DFT results

Q: What does r2SCAN + dilute-defect thermodynamics give for zirconium monosilicide in Cmcm, #63 (Si-rich by 0.2 at.%) (remark: this method missed its lab check on diffusion in compounds; a lower path may exist)?
A: The effective activation energy at 300 °C of diffusion by the Zr interstitial, formation plus migration (along b) is 11.40 eV.